Computed values

Compound & Symmetry & System & Functional & Remark & Result \\
\hline
rhombohedral In1 Li1 O4 Zn2 & R$\bar{3}$m & - & r²SCAN & - & shear modulus G 43 GPa; elastic modulus 116 GPa \\
Fm-3m KBr(110) on Cmc21 HfGeTe4(010) & - & - & r²SCAN+rVV10 with HSE06 band edges & - & ΔE$_v$ (KBr relative to HfGeTe$_4$) -2.23 eV; ΔE$_c$ (KBr relative to HfGeTe$_4$) 2.64 eV \\
Fm-3m Co2FeAl(100) on Fm-3m MgS(100) & - & - & r²SCAN+rVV10 & this method failed a lab check: work of separation & separation work 1.53 J/m^2 \\
Ni(111)–CaZrO$_3$(001) interface & - & - & r²SCAN+rVV10 & - & equilibrium interfacial distance d$_0$ 1.72 Å \\
PaNi2OsBe2 & Cmmm & - & r²SCAN & - & V/N 12.7 Å³/atom \\
Pd5InTe2 & I4/mmm & - & r²SCAN & - & ρ$_{calc}$ 8.97 g/cm^3; formation energy with respect to competing phases -1 meV/atom; atomisation energy per atom 3.89 eV atom⁻¹; density of states at the Fermi energy 0.40 per eV per atom \\
trigonal BeF$_2$(10$\bar{1}$0) deposited on orthorhombic ScAlN$_2$(110) [wurtzite (10-10)] & - & - & r²SCAN+rVV10 with HSE06 band edges & - & ΔE$_v$ (BeF$_2$ relative to ScAlN$_2$) -4.99 eV; ΔE$_c$ (BeF$_2$ relative to ScAlN$_2$) 1.87 eV \\
tetragonal MoB(001)/tetragonal SnF$_4$(001) interface & - & - & r²SCAN+rVV10 & - & shortest nearest-neighbor distance across the interface 1.37 Å; dipole-induced potential shift at the interface -2.34 eV \\
rhombohedral B6 Ni7 Ta8 & R$\bar{3}$ & - & r²SCAN & - & formation energy per atom -0.30 eV atom⁻¹ \\
Ta8Ge & I4/mmm & - & r²SCAN & - & V/N 17.7 Å³/atom \\
cubic GaP(110) deposited on rhombohedral ZnSnF$_6$(01$\bar{1}$2) & - & - & r²SCAN+rVV10 with HSE06 band edges & - & ΔE$_v$ (GaP relative to ZnSnF$_6$) 4.69 eV; ΔE$_c$ (GaP relative to ZnSnF$_6$) 0.579 eV \\
P6422 TaSi2(10-10) on Fm-3m CaO(100), fit 2 & - & - & r²SCAN+rVV10 & - & shortest nearest-neighbor distance across the interface 2.04 Å; dipole-induced potential shift at the interface 2.19 eV \\
SiO2 & Fd-3m & - & DD-r²SCANH & - & DD-r2SCANH minimum direct gap minus fundamental gap 0.00 eV \\
cubic KF(100)/cubic MgS(100) interface, lattice match 2 & - & - & r²SCAN+rVV10 & - & separation work 0.369 J/m^2; shortest nearest-neighbor distance across the interface 1.99 Å; dipole-induced potential shift at the interface -2.84 eV \\
monoclinic Al1 Fe1 Na2 O4 & Pc & - & r²SCAN+U & - & max. atomic moment 3.79 μ_B; magnetization 0.00 T; min(E$_{non}$-FM) − E$_{FM}$ -1 meV per magnetic atom \\
cubic ZnTe(110) deposited on rhombohedral Al$_2$O$_3$(0001) & - & - & r²SCAN+rVV10 with HSE06 band edges & - & ΔE$_v$ (ZnTe relative to Al$_2$O$_3$) 2.62 eV; ΔE$_c$ (ZnTe relative to Al$_2$O$_3$) -3.54 eV \\
a-SiTiO$_4$/4H-SiC stack & - & - & r²SCAN with hybrid band edges & a learned potential made the glass & ΔE$_v$ (4H-SiC relative to SiTiO$_4$) 2.65 eV \\
Fm-3m KCl(100) on Fm-3m ScN(100) & - & - & r²SCAN+rVV10 & - & separation work 0.334 J/m^2; shortest nearest-neighbor distance across the interface 2.96 Å; dipole-induced potential shift at the interface -1.04 eV \\
η-Ti$_3$N$_2$ & - & partner: GaN(10-10), face: (0 1 8) & r²SCAN+rVV10 & - & work of adhesion to the GaN(10$\bar{1}$0) surface from r2SCAN with the rVV10 van der Waals correction 2.55 J/m^2 \\
cubic GaSb(110) deposited on orthorhombic BaCu$_2$Se$_2$(001) & - & - & r²SCAN+rVV10 with HSE06 band edges & - & ΔE$_v$ (GaSb relative to BaCu$_2$Se$_2$) 0.576 eV; ΔE$_c$ (GaSb relative to BaCu$_2$Se$_2$) -0.500 eV \\
Ta2N3F & C2/m & - & r²SCAN & - & shear modulus G 43 GPa; elastic modulus 119 GPa \\
CaSnO$_3$/AgNbO$_3$ heterostructure, coherently strained to (001)-oriented Y$_{0.5}$Bi$_{0.5}$ScO$_3$ & - & - & a dielectric-dependent hybrid + spin-orbit coupling & - & ΔE$_v$ (CaSnO$_3$ relative to AgNbO$_3$) -1.50 eV; calculated bandgap of CaSnO$_3$ 4.85 eV; calculated bandgap of AgNbO$_3$ 2.25 eV \\
hexagonal CdSe(0001)A/rhombohedral Bi$_2$Te$_2$Se(0001) interface & - & - & r²SCAN+rVV10 & - & separation work 0.346 J/m^2; shortest nearest-neighbor distance across the interface 3.21 Å; dipole-induced potential shift at the interface 0.464 eV \\
ErTaIr6 & P4/mmm & partner: Cu(001) & r²SCAN+rVV10 & - & adhesion energy per unit area on Cu(001) calculated with r2SCAN+rVV10 4.13 J/m^2; wetting ratio with the copper (001) surface calculated using r2SCAN with the rVV10 van der Waals correction 1.01 \\
TaSe$_2$/SnO monolayer & - & - & r²SCAN+rVV10 with HSE06 band edges & this method failed a lab check: a barrier's change between two contacts, against spectra & n-SBH 3.03 eV; p-SBH 0.960 eV \\
hexagonal TiB$_2$(0001)/orthorhombic AlGaN$_2$(010) [wurtzite (10-10)] & - & - & r²SCAN+rVV10 with HSE06 band edges & this method failed a lab check: a barrier's change between two metals on one substrate & n-SBH 1.77 eV; p-SBH 2.62 eV \\
cubic Ag(111)/rhombohedral AlF$_3$(01$\bar{1}$2) interface & - & - & r²SCAN+rVV10 & - & shortest nearest-neighbor distance across the interface 2.56 Å; dipole-induced potential shift at the interface -0.127 eV \\
hexagonal YCu$_5$(10$\bar{1}$0)/cubic BaSnO$_3$(100) interface & - & - & r²SCAN+rVV10 & - & shortest nearest-neighbor distance across the interface 2.00 Å; dipole-induced potential shift at the interface -0.173 eV \\
P42/nmc ZrO2(001) on R-3c Cr2O3(0001) & - & - & r²SCAN+rVV10 & - & separation work 0.722 J/m^2; shortest nearest-neighbor distance across the interface 1.96 Å; dipole-induced potential shift at the interface 0.723 eV \\
cubic BaS(100) deposited on cubic RuTe$_2$(100) & - & - & r²SCAN+rVV10 with HSE06 band edges & - & ΔE$_v$ (BaS relative to RuTe$_2$) -0.0397 eV; ΔE$_c$ (BaS relative to RuTe$_2$) 2.32 eV \\
tetragonal CuAlS$_2$(101) deposited on cubic Si(110) & - & - & r²SCAN+rVV10 with HSE06 band edges & - & ΔE$_v$ (CuAlS$_2$ relative to Si) -0.909 eV; ΔE$_c$ (CuAlS$_2$ relative to Si) 1.11 eV \\
PbGeO4 & Pbcn & (111) surface & r²SCAN & - & valence band maximum below the vacuum level 7.55 eV \\